At the r2SCAN+U level, cubic Mo3 O6 Sc1 in Ia-3 shows a maximum on-site magnetic moment of 1.72 μ_B, a magnetization of 0.00 T and an energetic preference for ferromagnetism over the lowest-lying alternative ordering of -46 meV per magnetic atom.
At the r2SCAN+rVV10 level, triclinic Ag1 F2 Mo1 O4 P1 in P-1 (remark: the magnetic order is undecided) shows a maximum on-site magnetic moment of 0.60 μ_B, a magnetization of 0.06 T, an abs(P(EF)) of 49 % and an energetic preference for ferromagnetism over the lowest-lying alternative ordering of -1 meV per magnetic atom.